r²SCAN gives the (100) surface of Ga5As2Sb3 [Imm2] (4.2 Å film) an electron affinity (EA) of 3.8 eV. revPBE+D3(BJ) predicts that Cu₃In₂AlO₆(100) [C2/m, monoclinic] (14.1 Å thick) has an electron affinity (EA) of 5.4 eV. PW91 predicts that a freestanding sheet of WSTe [P3̄m1, trigonal] (2 monolayers) has an electron affinity (EA) of 4.7 eV. GGA-PBEsol predicts that CuPt-ordered Ga₂PAs(112̄0) [R3m, rhombohedral] (3.9 Å thick) has an electron affinity (EA) of 3.8 eV. GGA-PBE gives In₃PAs₂(112̄0) [P3m1, trigonal] (8.6 Å thick) an electron affinity (EA) of 4.1 eV. GGA-PBEsol gives KSbS₂(001) [C2/c, monoclinic] (14.6 Å thick) an electron affinity (EA) of 3.5 eV. PBE+D3 predicts that hexagonal La₂O₂S(112̄0) (4.1 Å thick) has an electron affinity (EA) of 1.7 eV. GGA-PBEsol predicts that a freestanding sheet of BiSbSe₂Te has an electron affinity (EA) of 4.9 eV.